{"formula": "reduced-density amorphous InGaZnO4 (ρ = 4.75 g cm⁻³)", "case": "O atom (neighbours Zn at 2.05 Å (which has 4 O), In at 2.17 Å (5 O), In at 2.19 Å (3 O), In at 2.30 Å (6 O); 2.94 Å from the defect) at an O vacancy (charge 0; the missing O was bonded to 2 In and 1 Zn; nearest metals In at 1.8 Å, Zn at 2.2 Å, In at 2.5 Å, Ga at 3.3 Å and In at 3.6 Å), broadening of 1 eV, energy axis shifted so the ZnO peak matches experiment", "xc": "r2SCAN with a full core hole", "remark": "such values missed their lab check; a learned potential made the glass; includes a lasting rearrangement of the glass", "onset of the O K-edge absorption (where the cross-section reaches 0.25 Mb) [eV]": 531.12, "centroid of the O K-edge absorption (over 528 to 548 eV) [eV]": 538.13, "peak energy of the O K-edge absorption (1st of 4 peaks) [eV]": 533.5, "peak energy of the O K-edge absorption (2nd of 4 peaks) [eV]": 536.1, "peak energy of the O K-edge absorption (3rd of 4 peaks) [eV]": 538.7, "peak energy of the O K-edge absorption (4th of 4 peaks) [eV]": 541.3}